DFT results

Within DFT-r2SCAN, tetragonal Cr5Mn4 in I4/mmm is found to have a Cr 3d partial density of states at the Fermi level per eV per Cr atom of 0.43 and a Mn 3d partial density of states at the Fermi level per eV per Mn atom of 0.54.

Within DFT-r2SCAN, orthorhombic Fe3MnP2 in Pmc2_1 is found to have a Mn 3d partial density of states at the Fermi level per eV per Mn atom of 0.43, a Fe 3d partial density of states at the Fermi level per eV per Fe atom of 0.84 and a P 3p partial density of states at the Fermi level per eV per P atom of 0.068.

Within DFT-r2SCAN, TlPbIrO4 in Imma is found to have a Tl 6s partial density of states at the Fermi level per eV per Tl atom of 0.033, a Tl 6p partial density of states at the Fermi level per eV per Tl atom of 0.028, a Pb 6s partial density of states at the Fermi level per eV per Pb atom of 0.015, a Pb 6p partial density of states at the Fermi level per eV per Pb atom of 0.030, an Ir 5d partial density of states at the Fermi level per eV per Ir atom of 0.35 and an O 2p partial density of states at the Fermi level per eV per O atom of 0.073.

cubic CuSe8V4 in F-43m was studied in DFT-r2SCAN, where its Cu 3d partial density of states at the Fermi level per eV per Cu atom equals 0.89, its V 3d partial density of states at the Fermi level per eV per V atom equals 0.76 and its Se 4p partial density of states at the Fermi level per eV per Se atom equals 0.40.

Within DFT-r2SCAN, orthorhombic Au2SiY in Cmcm is found to have an Y 4d partial density of states at the Fermi level per eV per Y atom of 0.49, an Au 5d partial density of states at the Fermi level per eV per Au atom of 0.12 and a Si 3p partial density of states at the Fermi level per eV per Si atom of 0.48.

Within DFT-r2SCAN, orthorhombic AlCrTa in Amm2 is found to have a Ta 5d partial density of states at the Fermi level per eV per Ta atom of 0.59, a Cr 3d partial density of states at the Fermi level per eV per Cr atom of 0.78 and an Al 3p partial density of states at the Fermi level per eV per Al atom of 0.14.

tetragonal GeNi6Si in P4/mmm was studied in DFT-r2SCAN, where its Ni 3d partial density of states at the Fermi level per eV per Ni atom equals 0.57, its Ge 4s partial density of states at the Fermi level per eV per Ge atom equals 0.036, its Ge 4p partial density of states at the Fermi level per eV per Ge atom equals 0.24 and its Si 3p partial density of states at the Fermi level per eV per Si atom equals 0.21.

monoclinic Ir2Mg3Sr2 in C2/m was studied in DFT-r2SCAN, where its Sr 4d partial density of states at the Fermi level per eV per Sr atom equals 0.40 and its Ir 5d partial density of states at the Fermi level per eV per Ir atom equals 0.41.

tetragonal CrNi5Pd2 in I4/mmm was studied in DFT-r2SCAN, where its Cr 3d partial density of states at the Fermi level per eV per Cr atom equals 1.42, its Ni 3d partial density of states at the Fermi level per eV per Ni atom equals 0.96 and its Pd 4d partial density of states at the Fermi level per eV per Pd atom equals 0.57.

Within DFT-r2SCAN, rhombohedral Ga3MgPd4 in R3 is found to have a Pd 4d partial density of states at the Fermi level per eV per Pd atom of 0.24, a Ga 4s partial density of states at the Fermi level per eV per Ga atom of 0.12 and a Ga 4p partial density of states at the Fermi level per eV per Ga atom of 0.47.

Within r2SCAN+rVV10, orthorhombic NaPdRbSb2 in Cmcm is found to have a Pd 4d partial density of states at the Fermi level per eV per Pd atom of 0.37, a Sb 5s partial density of states at the Fermi level per eV per Sb atom of 0.016 and a Sb 5p partial density of states at the Fermi level per eV per Sb atom of 0.28.

Within DFT-r2SCAN, orthorhombic Cu2InSr6 in Immm is found to have a Sr 4d partial density of states at the Fermi level per eV per Sr atom of 0.68, a Cu 3d partial density of states at the Fermi level per eV per Cu atom of 0.052, an In 5s partial density of states at the Fermi level per eV per In atom of 0.018 and an In 5p partial density of states at the Fermi level per eV per In atom of 1.08.

Within DFT-r2SCAN, tetragonal La2Ni4Sb3Zn in P-4m2 is found to have a La 5d partial density of states at the Fermi level per eV per La atom of 0.71, a La 4f partial density of states at the Fermi level per eV per La atom of 0.091, a Ni 3d partial density of states at the Fermi level per eV per Ni atom of 0.47, a Zn 3d partial density of states at the Fermi level per eV per Zn atom of 0.010, a Sb 5s partial density of states at the Fermi level per eV per Sb atom of 0.018 and a Sb 5p partial density of states at the Fermi level per eV per Sb atom of 0.26.

Within DFT-r2SCAN, tetragonal CuPt2Zn5 in I4/mmm is found to have a Pt 5d partial density of states at the Fermi level per eV per Pt atom of 0.29, a Cu 3d partial density of states at the Fermi level per eV per Cu atom of 0.090 and a Zn 3d partial density of states at the Fermi level per eV per Zn atom of 0.008.

monoclinic IrLa4PtSe2 in P2/m was studied in r2SCAN+rVV10, where its La 5d partial density of states at the Fermi level per eV per La atom equals 0.86, its La 4f partial density of states at the Fermi level per eV per La atom equals 0.097, its Ir 5d partial density of states at the Fermi level per eV per Ir atom equals 0.13, its Pt 5d partial density of states at the Fermi level per eV per Pt atom equals 0.074 and its Se 4p partial density of states at the Fermi level per eV per Se atom equals 0.20.

orthorhombic Ni9S8 was studied in DFT-r2SCAN, where its Ni 3d partial density of states at the Fermi level per eV per Ni atom equals 0.71 and its S 3p partial density of states at the Fermi level per eV per S atom equals 0.41.

LaBi2Cu2O4Te2 in I4/mmm was studied in r2SCAN+rVV10, where its Te 5s partial density of states at the Fermi level per eV per Te atom equals 0.016 and its Te 5p partial density of states at the Fermi level per eV per Te atom equals 0.57.

orthorhombic InPd2RhSn2Y3 in Amm2 was studied in DFT-r2SCAN, where its Y 4d partial density of states at the Fermi level per eV per Y atom equals 0.62, its Rh 4d partial density of states at the Fermi level per eV per Rh atom equals 0.36, its Pd 4d partial density of states at the Fermi level per eV per Pd atom equals 0.11, its In 5s partial density of states at the Fermi level per eV per In atom equals 0.018, its In 5p partial density of states at the Fermi level per eV per In atom equals 0.48 and its Sn 5s partial density of states at the Fermi level per eV per Sn atom equals 0.014.

Within DFT-r2SCAN, orthorhombic Hf5Sc5Sn6 in Amm2 is found to have a Sc 3d partial density of states at the Fermi level per eV per Sc atom of 0.80, a Hf 5d partial density of states at the Fermi level per eV per Hf atom of 0.61, a Sn 5s partial density of states at the Fermi level per eV per Sn atom of 0.003 and a Sn 5p partial density of states at the Fermi level per eV per Sn atom of 0.053.

tetragonal FeRuV14 in P4/mmm was studied in DFT-r2SCAN, where its V 3d partial density of states at the Fermi level per eV per V atom equals 1.14, its Fe 3d partial density of states at the Fermi level per eV per Fe atom equals 0.58 and its Ru 4d partial density of states at the Fermi level per eV per Ru atom equals 0.39.

Within DFT-r2SCAN, Ca3AgAu6Ge4 in Imm2 is found to have a Ca 3d partial density of states at the Fermi level per eV per Ca atom of 0.28, an Ag 4d partial density of states at the Fermi level per eV per Ag atom of 0.071, an Au 5d partial density of states at the Fermi level per eV per Au atom of 0.083, a Ge 4s partial density of states at the Fermi level per eV per Ge atom of 0.048 and a Ge 4p partial density of states at the Fermi level per eV per Ge atom of 0.38.

cubic AlGa6Sr12 in Im-3 was studied in DFT-r2SCAN, where its Sr 4d partial density of states at the Fermi level per eV per Sr atom equals 0.67, its Ga 4s partial density of states at the Fermi level per eV per Ga atom equals 0.032, its Ga 4p partial density of states at the Fermi level per eV per Ga atom equals 1.25 and its Al 3p partial density of states at the Fermi level per eV per Al atom equals 1.46.

ZnIn2Sn in P4/mmm was studied in DFT-r2SCAN, where its Zn 3d partial density of states at the Fermi level per eV per Zn atom equals 0.008, its In 5s partial density of states at the Fermi level per eV per In atom equals 0.14, its In 5p partial density of states at the Fermi level per eV per In atom equals 0.32, its Sn 5s partial density of states at the Fermi level per eV per Sn atom equals 0.10 and its Sn 5p partial density of states at the Fermi level per eV per Sn atom equals 0.48.

Within DFT-r2SCAN, orthorhombic Al11Hf4Si in Pmmm is found to have a Hf 5d partial density of states at the Fermi level per eV per Hf atom of 0.60, an Al 3p partial density of states at the Fermi level per eV per Al atom of 0.13 and a Si 3p partial density of states at the Fermi level per eV per Si atom of 0.24.

tetragonal CoIr4P3Y2 in P-4m2 was studied in DFT-r2SCAN, where its Y 4d partial density of states at the Fermi level per eV per Y atom equals 0.29, its Co 3d partial density of states at the Fermi level per eV per Co atom equals 1.60, its Ir 5d partial density of states at the Fermi level per eV per Ir atom equals 0.24 and its P 3p partial density of states at the Fermi level per eV per P atom equals 0.14.

Within DFT-r2SCAN, tetragonal AuMg3Y4 in P4/mmm is found to have an Y 4d partial density of states at the Fermi level per eV per Y atom of 1.00 and an Au 5d partial density of states at the Fermi level per eV per Au atom of 0.078.

CaCu2Ga in R-3m was studied in DFT-r2SCAN, where its Ca 3d partial density of states at the Fermi level per eV per Ca atom equals 0.32, its Cu 3d partial density of states at the Fermi level per eV per Cu atom equals 0.11, its Ga 4s partial density of states at the Fermi level per eV per Ga atom equals 0.035 and its Ga 4p partial density of states at the Fermi level per eV per Ga atom equals 0.66.

Within DFT-r2SCAN, tetragonal AsCaTi in P4/nmm is found to have a Ca 3d partial density of states at the Fermi level per eV per Ca atom of 0.063, a Ti 3d partial density of states at the Fermi level per eV per Ti atom of 0.28, an As 4s partial density of states at the Fermi level per eV per As atom of 0.001 and an As 4p partial density of states at the Fermi level per eV per As atom of 0.013.

Ba3Pd4Zn7 in C2/m was studied in DFT-r2SCAN, where its Ba 5d partial density of states at the Fermi level per eV per Ba atom equals 0.65, its Pd 4d partial density of states at the Fermi level per eV per Pd atom equals 0.15 and its Zn 3d partial density of states at the Fermi level per eV per Zn atom equals 0.006.

Within DFT-r2SCAN, rhombohedral Ga2MgPt4Zn in R-3m is found to have a Pt 5d partial density of states at the Fermi level per eV per Pt atom of 0.39, a Zn 3d partial density of states at the Fermi level per eV per Zn atom of 0.011, a Ga 4s partial density of states at the Fermi level per eV per Ga atom of 0.092 and a Ga 4p partial density of states at the Fermi level per eV per Ga atom of 0.41.

Within DFT-r2SCAN, orthorhombic AgCu5Sc6 in Cmmm is found to have a Sc 3d partial density of states at the Fermi level per eV per Sc atom of 0.78, a Cu 3d partial density of states at the Fermi level per eV per Cu atom of 0.10 and an Ag 4d partial density of states at the Fermi level per eV per Ag atom of 0.058.

Li3Cu2Ge2 in R-3m was studied in DFT-r2SCAN, where its Cu 3d partial density of states at the Fermi level per eV per Cu atom equals 0.12, its Ge 4s partial density of states at the Fermi level per eV per Ge atom equals 0.032 and its Ge 4p partial density of states at the Fermi level per eV per Ge atom equals 0.55.